Computed values

With r2SCAN, we obtain for Al_Co substitutional defect at the Σ9 (221)/[1-10] symmetric tilt GB in fluorite CoSi2 (boundary loaded with 0.79 solute atoms per nm²) (remark: not checked against measurements) a ΔE_seg, most stable site, referenced to the like site in bulk CoSi2 (negative for binding) of -0.81 eV.
Calculations on oxygen-vacancy–fluorine complex near the interface of an amorphous HfO2 film on amorphous Al2O3 (depth in a-HfO2 = 5.5 Å, relative to interface 1) with r2SCAN (remark: one site in one model; shallow levels aren't counted; includes a wider rearrangement of the stack) yield a charge state stable throughout the band gap of amorphous HfO2 of 1 e.
With HSE06, we obtain for the complex formed by a Mg-for-Si substitution and a Be-for-Si substitution in 4H-silicon carbide in P63mc, hexagonal (hh configuration (hexagonal Si site + hexagonal Si site), total magnetic moment 1 μB for q = -1 and 0 μB for q = -2, metastable configuration for q = -2) (remark: the spin is unsure) a configuration-coordinate difference ΔQ between the q = -1 and q = -2 equilibrium geometries of 0.83 amu^½ Å and a maximum atomic displacement between charge states -1 and -2 of 0.08 Å.
Calculations on one impact of a neutral 15 eV Ar atom on reconstructed a-Al2O3 surface with F (0° incidence, aimed 0.1 Å from the midpoint of the widest opening between the uppermost atoms, line of flight 0.39 Å from an Al atom lying 1.4 Å beneath the top and 1.55 Å from an O atom lying 0.9 Å beneath the top, T_slab = 0 K, depths below the topmost host atom (negative above)) with r²SCAN molecular dynamics (remark: one trajectory, not a mean; a learned potential made the glass) yield an instantaneous slab kinetic energy (t = 1.3 fs) of 0.00 eV, an instantaneous slab kinetic energy (t = 8.9 fs) of 0.00 eV, an instantaneous slab kinetic energy (t = 16.6 fs) of 0.01 eV, an instantaneous slab kinetic energy (t = 24.5 fs) of 0.20 eV, an instantaneous slab kinetic energy (t = 32.4 fs) of 3.09 eV and an instantaneous slab kinetic energy (t = 44.8 fs) of 7.97 eV.
With ωB97M-V/C-PCM//B3LYP-D4, we obtain for In-O bond cleavage of the In(OH)2(H2O)-OSn(OH)3 cluster for an oxide of In, Ga, Zn or Sn such as IGZO or ITO, by HCl in aqueous solution (pathway with the new ligand coordinating to the metal first, 3 additional explicit waters, preformed etchant complex at 1 mol/L) (remark: this method missed its lab check; the change with temperature is unreliable; the metal has fewer neighbors than in many solids, so may react far more easily than its film; the metal may hold too few waters; ωB97M-V's barriers on metals are below measured ones; forms with a further bridge, which can be much lower, were left out) a per-bond log10 TST rate (rate in s⁻¹) for 1 M preassociated etchant at T = 80 °C of 4.8.
Calculations on NaTaO3 (perovskite) ((110) film, biaxial ε∥ = -2%, SG Pnma) with DD-PBE0 on r²SCAN+rVV10 geometries (remark: not checked against measurements) yield a computed VBM–CBM gap of 4.60 eV.
Calculations on S substituting for Cu at the Σ5 (310)[001] symmetric tilt grain boundary in θ-CuAl2 (boundary loaded with 1.1 solute atoms per nm²) with r²SCAN + Landauer transport (remark: this method missed its lab check on pure metals' clean boundaries; may include another fault beside the boundary; may not be converged) yield a solute-induced increase in specific grain boundary resistance of 0.177 fΩ m², a resistance-area product of 0.679 fΩ m², an electron reflection coefficient R (mean) of 38.6 % and a Landauer–Büttiker conductance per unit area of 0.5684 ×10¹⁵ S/m².
Calculations on Si–Si bond scission by OH⁻ in water for the silicon model cluster SiF3–Si(OH)3 (3 extra explicit H2O, [etchant] = 1 M, associative alternative to the lowest pathway found) with PBE0-D3(BJ)/SMD//B3LYP-D4 (remark: this method missed its lab check; the vibrations don't confirm a saddle) yield a Δ‡G at 25 °C (greatest increase from the reactants or any preceding local minimum) of 100.8 kJ/mol.